{"compound": "amorphous In-Zn oxide (In:Zn = 1:5)", "system": "Zn atom (bonded to 3 O and 1 H; to 4 O without the defect; 1.75 Å from the defect) at interstitial H (charge -1; as H on metal; nearest metals Zn at 1.7 Å, Zn at 1.7 Å, Zn at 1.7 Å, Zn at 3.3 Å and Zn at 3.4 Å)", "method": "LAK on r2SCAN geometries", "remark": "such values missed their lab check; a learned potential made the glass; usually not the lowest form at this charge; the sign means little, as η is near 1", "quadrupole coupling C_Q of ⁶⁷Zn [MHz]": -19.4}
{"compound": "amorphous Ga-Zn oxide (Ga:Zn = 1:1)", "system": "Zn atom (bonded to 4 O at 1.96 to 2.01 Å), defect-free, quenched sample 7", "method": "r2SCAN", "remark": "such values missed their lab check; a learned potential made the glass", "quadrupole coupling C_Q of ⁶⁷Zn [MHz]": -7.6, "field-gradient asymmetry η": 0.65}
{"compound": "amorphous indium-zinc oxide (1:1 In:Zn)", "system": "Zn atom (bonded to 4 O at 1.90 to 2.06 Å) (the 2nd highest in coupling of 3 such), melt-quench model no. 6, without defects", "method": "HSE06 on r2SCAN geometries", "remark": "such values missed their lab check; a learned potential made the glass", "quadrupole coupling C_Q of ⁶⁷Zn [MHz]": 26.6}
{"compound": "amorphous In-Ga-Zn oxide (In:Ga:Zn = 1:1:2)", "system": "Zn atom (bonded to 3 O and 1 H; to 4 O without the defect; 1.92 Å from the defect) at an O vacancy holding one H (charge +1; as H on metal; the missing O was bonded to 2 Ga and 1 Zn; nearest metals Ga at 1.8 Å, Zn at 2.2 Å, Ga at 2.9 Å, Zn at 3.1 Å and Zn at 3.2 Å)", "method": "HSE06 on r2SCAN geometries", "remark": "such values missed their lab check; a learned potential made the glass; includes a lasting rearrangement of the glass; the sign means little, as η is near 1", "quadrupole coupling C_Q of ⁶⁷Zn [MHz]": 27.9}
{"compound": "amorphous Ga-Zn oxide (Ga:Zn = 1:5)", "system": "Zn atom (bonded to 4 O; 3.85 Å from the defect) at interstitial H (charge +1; as a hydroxyl; nearest metals Zn at 2.4 Å, Zn at 2.4 Å, Zn at 2.5 Å, Zn at 2.5 Å and Zn at 2.7 Å)", "method": "LAK on r2SCAN geometries", "remark": "such values missed their lab check; a learned potential made the glass", "quadrupole coupling C_Q of ⁶⁷Zn [MHz]": -6.8}
{"compound": "amorphous In-Ga-Zn-O (In:Ga:Zn = 2:1:3)", "system": "Zn atom (bonded to 4 O at 1.87 to 2.30 Å), melt-quench model no. 5, without defects", "method": "HSE06 on r2SCAN geometries", "remark": "such values missed their lab check; a learned potential made the glass", "quadrupole coupling C_Q of ⁶⁷Zn [MHz]": 38.2}
{"compound": "amorphous Ga-Zn oxide (Ga:Zn = 1:2)", "system": "Zn atom (bonded to 4 O; 3.20 Å from the defect) at an O vacancy holding one H (charge +1; as H on metal; the missing O was bonded to 2 Ga and 1 Zn; nearest metals Ga at 2.1 Å, Zn at 2.3 Å, Ga at 2.4 Å, Ga at 3.0 Å and Zn at 3.2 Å)", "method": "r2SCAN", "remark": "such values missed their lab check; a learned potential made the glass; includes a lasting rearrangement of the glass", "quadrupole coupling C_Q of ⁶⁷Zn [MHz]": -11.5, "field-gradient asymmetry η": 0.74}
{"compound": "amorphous indium-zinc oxide (1:2 In:Zn)", "system": "Zn atom (bonded to 4 O at 1.93 to 2.02 Å), melt-quench model no. 4, without defects", "method": "r2SCAN", "remark": "such values missed their lab check; a learned potential made the glass", "quadrupole coupling C_Q of ⁶⁷Zn [MHz]": 13.6, "field-gradient asymmetry η": 0.47}
{"compound": "amorphous In-Ga-Zn-O (In:Ga:Zn = 3:2:1)", "system": "Zn atom (bonded to 4 O at 1.93 to 2.11 Å), melt-quench model no. 3, without defects", "method": "HSE06 on r2SCAN geometries", "remark": "such values missed their lab check; a learned potential made the glass", "quadrupole coupling C_Q of ⁶⁷Zn [MHz]": 21.4}
{"compound": "amorphous In-Zn oxide (In:Zn = 1:3)", "system": "Zn atom (bonded to 4 O; 2.30 Å from the defect) at interstitial H (charge +1; as a hydroxyl; nearest metals Zn at 2.2 Å, Zn at 2.3 Å, Zn at 2.5 Å, Zn at 2.7 Å and Zn at 2.7 Å)", "method": "LAK on r2SCAN geometries", "remark": "such values missed their lab check; a learned potential made the glass; the sign means little, as η is near 1", "quadrupole coupling C_Q of ⁶⁷Zn [MHz]": -17.1}
{"compound": "amorphous Ga-Zn oxide (Ga:Zn = 2:1)", "system": "Zn atom (bonded to 4 O; 3.13 Å from the defect) at interstitial H (charge -1; as H on metal; nearest metals Ga at 1.6 Å, Ga at 2.7 Å, Zn at 3.0 Å, Zn at 3.0 Å and Ga at 3.1 Å)", "method": "HSE06 on r2SCAN geometries", "remark": "such values missed their lab check; a learned potential made the glass; usually not the lowest form at this charge", "quadrupole coupling C_Q of ⁶⁷Zn [MHz]": -23.4}
{"compound": "amorphous indium-zinc oxide (2:1 In:Zn)", "system": "Zn atom (bonded to 4 O; 3.61 Å from the defect) (the higher in coupling of 2 such) at an O vacancy (charge 0; the missing O was bonded to 1 In and 3 Zn; nearest metals Zn at 1.9 Å, In at 2.2 Å, Zn at 2.3 Å, Zn at 2.3 Å and In at 3.3 Å)", "method": "r2SCAN", "remark": "such values missed their lab check; a learned potential made the glass; includes a lasting rearrangement of the glass", "quadrupole coupling C_Q of ⁶⁷Zn [MHz]": 17.0, "field-gradient asymmetry η": 0.80}
{"compound": "amorphous In-Ga-Zn-O (In:Ga:Zn = 1:3:6)", "system": "Zn atom (bonded to 4 O; 3.81 Å from the defect) at an O vacancy (charge +2; the missing O was bonded to 2 Ga and 1 Zn; nearest metals Ga at 2.0 Å, Zn at 2.5 Å, Zn at 3.1 Å, Ga at 3.2 Å and Zn at 3.4 Å)", "method": "HSE06 on r2SCAN geometries", "remark": "such values missed their lab check; a learned potential made the glass; includes a lasting rearrangement of the glass", "quadrupole coupling C_Q of ⁶⁷Zn [MHz]": -22.8}